PBE0-D3(BJ)//ωB97X-D3(BJ) predicts that the gas-phase reaction Hf(N(CH3)2)3Cp + HOSiH2OSiH2OH → Hf(OSiH2OSiH2OH)(N(CH3)2)2Cp + HN(CH3)2 (second reactant: a molecular model of a pair of neighbouring silanols; surface modeled: silica) (remark: not checked against measurements) has a Δ$_{r}$H(298 K) of -126.5 kJ/mol.
r²SCAN+rVV10//PBE0-D3(BJ) predicts that the gas-phase reaction CH3C(CH2)NH2 → CH3C(CH2)NH + H has a Δ$_{r}$H(298 K) of 353.7 kJ/mol.
ωB97M(2)//PBE0-D3(BJ) predicts that the gas-phase reaction IrCp(chd) + NH3 → Ir(NH2)(chd) + CpH (chd: 1,3-cyclohexadiene) (remark: not checked against measurements) has a ΔH$_{rxn}$ at 298 K of 213.5 kJ/mol.
PBE0-D3(BJ)//ωB97X-D3(BJ) predicts that the insertion reaction TaBr$_{5}$ + SiH$_{2}$ → Ta(SiH$_{2}$Br)Br$_{4}$ in the gas phase (remark: the same calculation in ωB97M-V missed its lab check on transition metals' reaction enthalpies; the bond is only partly broken in the product) has a Δ$_{r}$H(298 K) of -229.4 kJ/mol.
ωB97M(2)//PBE0-D3(BJ) gives the gas-phase reaction CH3N(CH3)CH2CH2NCH2 → HN(CH3)2 + CH2CHNCH2 (remark: not checked against measurements) a Δ$_{r}$H(298 K) of 67.9 kJ/mol.
ωB97M-V//PBE0-D3(BJ) predicts that the gas-phase reaction GaEt3 → GaHEt2 + C2H4 (remark: not checked against measurements) has a ΔH$_{rxn}$ at 298 K of 110.2 kJ/mol, a free energy change ΔG for the reaction at 298 K, 1 bar of 63 kJ/mol, a free energy change ΔG for the reaction at 500 K, 1 bar of 29 kJ/mol and a free energy change ΔG for the reaction at 700 K, 1 bar of -5 kJ/mol.
CCSD(T)//PBE0-D3(BJ) gives the gas-phase reaction CH2CCHC(CH2)OH → CH2CCCCH2 + H2O (remark: not checked against measurements) a Δ$_{r}$H(298 K) of 135.5 kJ/mol.
PBE0-D3(BJ) predicts that the gas-phase reaction Sc(OEt)3 → Sc(OH)(OEt)2 + C2H4 (remark: not checked against measurements) has a ΔH$_{rxn}$ at 298 K of 74.4 kJ/mol and a reaction entropy at 298 K and 1 bar of 161 J/(mol K).
PBE0-D3(BJ) predicts that the gas-phase reaction AlHMe2 + NH3 → AlHMe(NH2) + CH4 (remark: not checked against measurements) has a ΔH$_{rxn}$ at 298 K of -97.2 kJ/mol and a reaction entropy at 298 K and 1 bar of -17 J/(mol K).
ωB97M(2)//PBE0-D3(BJ) gives the gas-phase reaction Hf(MeCp)(OtBu)3 → Hf(MeCp)(OH)(OtBu)2 + Me2C=CH2 (remark: not checked against measurements) a ΔH$_{rxn}$ at 298 K of 80.8 kJ/mol.
PW6B95-D3(BJ)//ωB97X-D3(BJ) gives the gas-phase silylation reaction MoBr$_{4}$ + SiH$_{4}$ → Mo(SiH$_{3}$)Br$_{3}$ + HBr (remark: not checked against measurements) a Δ$_{r}$H(298 K) of 94.0 kJ/mol.
ωB97M(2)//PBE0-D3(BJ) gives the gas-phase reaction MoOF4 + NH3 → MoOF3(NH2) + HF (remark: not checked against measurements) a ΔH$_{rxn}$ at 298 K of 51.9 kJ/mol.
ωB97M-V//ωB97X-D3(BJ) gives the gas-phase protolysis WH2Cp2 + CH3OH → WH2(CH3O)Cp + CpH (remark: this method missed its lab check on transition metals' reaction enthalpies) a Δ$_{r}$H(298 K) of 125.2 kJ/mol, a reaction Gibbs free energy (T = 100 °C, p = 1 bar) of 110.9 kJ/mol, a reaction Gibbs free energy (T = 200 °C, p = 1 bar) of 107.6 kJ/mol, a reaction Gibbs free energy (T = 300 °C, p = 1 bar) of 104.5 kJ/mol and a reaction Gibbs free energy (T = 400 °C, p = 1 bar) of 101.5 kJ/mol.
CCSD(T)//PBE0-D3(BJ) predicts that the gas-phase reaction AlH2(NEt2) → AlH + HNEt2 (remark: not checked against measurements) has a ΔH$_{rxn}$ at 298 K of 205.5 kJ/mol.
RPBE//PBE0-D3(BJ) gives the gas-phase reaction Al(iPr-amd)I2 → Al(iPr-amd)I + I (iPr-amd: N,N'-diisopropylacetamidinate) (remark: not checked against measurements) a Δ$_{r}$H(298 K) of 312.8 kJ/mol.
ωB97M-V//ωB97X-D3(BJ) gives MoF$_{5}$ + Al(CH$_{3}$)$_{2}$Cl → MoClF$_{4}$ + Al(CH$_{3}$)$_{2}$F (gas-phase ligand exchange) (remark: not checked against measurements) a Δ$_{r}$H(298 K) of -23.2 kJ/mol, a reaction Gibbs free energy (T = 100 °C, p = 1 bar) of -21.9 kJ/mol, a reaction Gibbs free energy (T = 200 °C, p = 1 bar) of -21.9 kJ/mol, a reaction Gibbs free energy (T = 300 °C, p = 1 bar) of -22.0 kJ/mol and a reaction Gibbs free energy (T = 400 °C, p = 1 bar) of -22.1 kJ/mol.
RPBE//PBE0-D3(BJ) predicts that the gas-phase reaction Rh(EtCp)(cod) → Rh(cod) + EtCp (cod: 1,5-cyclooctadiene) (remark: not checked against measurements) has a Δ$_{r}$H(298 K) of 294.9 kJ/mol.
CCSD(T)//PBE0-D3(BJ) predicts that the gas-phase reaction MoO2F → MoOF + O (remark: not checked against measurements) has a Δ$_{r}$H(298 K) of 605.4 kJ/mol.
CCSD(T)//PBE0-D3(BJ) predicts that the gas-phase reaction Al(CH3)2I → Al(CH2)I + CH4 (remark: not checked against measurements) has a Δ$_{r}$H(298 K) of 271.3 kJ/mol.
ωB97M(2)//PBE0-D3(BJ) gives the gas-phase reaction HfCl3(NHMe) → HfHCl3 + HN=CH2 (remark: not checked against measurements) a ΔH$_{rxn}$ at 298 K of 239.4 kJ/mol.
CCSD(T)//ωB97X-D3(BJ) gives Al(CH$_{3}$)$_{3}$ + AlI$_{3}$ → Al(CH$_{3}$)$_{2}$I + Al(CH$_{3}$)I$_{2}$ (gas-phase ligand exchange) (remark: not checked against measurements) a Δ$_{r}$H(298 K) of -29.3 kJ/mol.
r²SCAN-D4//PBE0-D3(BJ) gives the gas-phase reaction MoO2Cl2 + HF → MoO2FCl + HCl (remark: not checked against measurements) a ΔH$_{rxn}$ at 298 K of -0.7 kJ/mol.
ωB97M(2)//PBE0-D3(BJ) predicts that the gas-phase reaction Zr(MeCp)(OiPr)3 → Zr(MeCp)H(OiPr)2 + Me2CO (remark: not checked against measurements) has a ΔH$_{rxn}$ at 298 K of 207.0 kJ/mol.
r²SCAN-D4//PBE0-D3(BJ) gives the gas-phase reaction SeH(SiH3) → Se + SiH4 (remark: not checked against measurements) a ΔH$_{rxn}$ at 298 K of 257.8 kJ/mol.